Computed values

crystal & space group & case & measured & method & result \\
\hline
diamond-cubic Ge & - & (001) surface, H-passivated thin film, t = 8.6 Å & - & PBE & conduction band minimum below the vacuum level 3.78 eV \\
ZnSe & P4/nmm & - & ZnSe (sphalerite, F-43m): band gap = 2.58 eV (at Γ) & PBE+D3 & calculated E$_{g}$^dir 1.589 eV \\
Cu$_{3}$Ni & Pm-3m & (111) surface, 8.2 Å thick & - & r²SCAN+rVV10 & work function 4.94 eV \\
AlGaMgO$_{4}$ & R3m & neutral antisite Al on the Ga sublattice (Al$_{Ga}$), 28-atom supercell & - & HSE06@PBE & calculated widest DOS gap near the Fermi level E$_{F}$ 4.517 eV; calculated energy gap between occupied and unoccupied states 4.517 eV \\